{"compound": "TaNbO₅ (tantalum niobium oxide)", "space_group": "No. 63", "method": "DFT-PBEsol", "remark": "doubtful: this method may have relaxed the cell to another structure than the given one", "cell volume per atom [A^3/atom]": 19}
{"compound": "Ga₂In₂Se₃Te", "space_group": "No. 160", "method": "r2SCAN+D3(BJ)", "hole conductivity effective mass (directional harmonic mean) [mₑ]": 0.379}